First-principles data

formula	symmetry	case	functional	remark	result	observed
LuCrO4	I41/amd	spins alternating (001) planes	HSE06	doubtful	calculated minimum direct energy gap 2.078 eV	-
HZnOF	Pmn2<sub>1</sub>, No. 31	-	HSE06	-	calculated minimum direct energy gap 4.831 eV	-
LiLuF4	P2/c	-	r²SCAN	-	calculated minimum direct energy gap 7.549 eV	LiLuF4 (scheelite, I41/a): band gap 11.0 eV
TaNb2BiO10	Cm	at 8 GPa	HSE06@PBE	-	calculated minimum direct energy gap 3.126 eV	-
Zn2Ge2AsP2Sb	P1	-	HSE06	-	calculated minimum direct energy gap 1.252 eV	-
Ca3BeN2O	P4/mmm	-	HSE06	-	calculated minimum direct energy gap 2.370 eV; hole effective mass (harmonic mean over directions) 0.727 m_0; arithmetic mean of the Voigt and Reuss shear moduli 49.43 GPa; VRH Young's modulus 127.0 GPa; elastic stiffness constant C<sub>11</sub> 193.0 GPa; elastic stiffness constant C<sub>12</sub> 38.79 GPa	-
HfSn2Se6	C2/m	-	HSE06	-	calculated minimum direct energy gap 1.371 eV	-
W2MoSe6	P-6m2	+1.5% biaxial strain in the (0001) plane, other dimensions held	HSE06+D3	-	calculated minimum direct energy gap 1.591 eV; hole effective mass (harmonic mean over directions) 0.816 m_0; E<sub>strain</sub> 6.639 meV per atom; average in-plane stress (tensile positive) 3.435 GPa	-
LaCaPS	R-3m	-	B3PW91	-	calculated minimum direct energy gap 3.061 eV	-
SnGe<sub>3</sub>Se<sub>3</sub>Te	Pm, No. 6	+3.38% shear deformation between [010] and [100]	HSE06@PBE	-	calculated minimum direct energy gap 1.025 eV	-
Zr<sub>2</sub>TiS<sub>3</sub>Se<sub>3</sub>	R3, No. 146	-	r2SCAN0	-	calculated minimum direct energy gap 2.411 eV	-
Tl<sub>2</sub>ZnSnSe<sub>4</sub>	I-42m, No. 121	-	AM05	-	calculated minimum direct energy gap 0.427 eV	-
C<sub>10</sub>H<sub>4</sub>N<sub>2</sub>S<sub>2</sub>	P-1, No. 2	+1% biaxial strain in (010), no Poisson relaxation	HSE06+D3	-	calculated minimum direct energy gap 3.036 eV; hole effective mass (harmonic mean over directions) 2.265 m_0	-
Pb<sub>3</sub>O<sub>4</sub>	Pbam, No. 55	-	HSE06	-	calculated minimum direct energy gap 2.645 eV; hole effective mass (harmonic mean over directions) 0.666 m_0	-
In<sub>2</sub>Si<sub>2</sub>O<sub>7</sub>	P2<sub>1</sub>/m, No. 11	-	HSE06	-	calculated minimum direct energy gap 4.374 eV	-
calcite-type FeBO<sub>3</sub>	-	+2% [0001] uniaxial strain	HSE06	-	calculated minimum direct energy gap 3.489 eV; largest local magnetic moment (spin contribution) 4.250 μ_B	unstrained FeBO3 (R-3c): ordered moment 4.7 μB (for Fe, 77 K)